r2SCAN run on orthorhombic LiLaPd2 (No. 59) finished: net magnetic moment = 0.00 μB/atom
r²SCAN+U run on monoclinic Mn2V3O8 (No. 12) finished: net magnetic moment = 0.00 μB/atom